Calculated properties

| compound | system | functional | remark | result |
|---|---|---|---|---|
| CC(CF3)O on Rh(111) | - | r2SCAN+rVV10//rev-vdW-DF2 | the same calculation in rev-vdW-DF2 missed its lab check; the slab's lower magnetic state isn't used | formation energy (against CH4(g), H2O(g), HF(g) and H2(g)) 5.33 eV |
| CH3CH(CH3)O on Ir(111) | - | optB88-vdW//rev-vdW-DF2 | the same calculation in rev-vdW-DF2 missed its lab check | formation energy (against CH4(g), H2O(g) and H2(g)) 1.73 eV |
| adsorbed Rh(CH3C(O)CC(CH3)O) on RhAl(110) with mixed Al/Rh termination | - | r2SCAN+rVV10//rev-vdW-DF2 | the same calculation in rev-vdW-DF2 missed its lab check | formation energy (against Rh(s), CH4(g), H2O(g) and H2(g)) 5.92 eV |
| CH3C(O)2CHC(CH2)O on Ru(10-11) | - | rev-vdW-DF2 | this method missed its lab check | formation energy (against CH4(g), H2O(g) and H2(g)) 3.44 eV |
| CNH* on Al/Co-terminated CoAl(110) | - | r2SCAN+rVV10//rev-vdW-DF2 | the same calculation in rev-vdW-DF2 missed its lab check; the slab's lower magnetic state isn't used | formation energy (against CH4(g), NH3(g) and H2(g)) 1.42 eV |
| Mo adatom on C/Mo(110) at a precoverage of 8.9 C per nm² | A = 1.12 nm² | RPBE//rev-vdW-DF2 | the same calculation in rev-vdW-DF2 missed its lab check on clean surfaces; the surface itself rearranges; the layer rearranges into a lower form than its reference; may include a further rebuilding of the surface | formation energy (against Mo(s)) -0.07 eV; change in adsorption energy from the clean surface (positive if weaker) -1.06 eV |
| O interstitial in 10:1:1 (In:Ga:Zn) amorphous In-Ga-Zn oxide | peroxide configuration when the defect charge is 0, one O coordinated by Zn (2.10 Å) and In (2.28 Å), the other by three In (2.18, 2.19, 2.37 Å), Fermi energy at the conduction band edge, referenced to ½O2 | DD-PBE0 | a learned potential made the glass; not checked against measurements, and a related check on crystals missed; a single hole may be bound too weakly; one site in one model; includes a lasting rearrangement of the glass | formation energy (charge -1) 0.73 eV |
| SiFN(CH3)2 adsorbate on Mo3Si(110), Si-terminated | - | optB88-vdW//rev-vdW-DF2 | the same calculation in rev-vdW-DF2 missed its lab check | formation energy (against CH4(g), NH3(g), SiH4(g), HF(g) and H2(g)) -1.14 eV |